Computed values

With r2SCAN, we obtain for BaNi2Ga2 [C2/m, #12] an a-axis lattice constant of 5.701 Å, a unit-cell edge length b of 6.735 Å, a c of 5.938 Å, a D_calc of 6.194 g/cm³, an average nearest-neighbor distance ⟨dNN⟩ of 2.524 Å and a lattice parameter β (conventional cell) of 112.0 deg.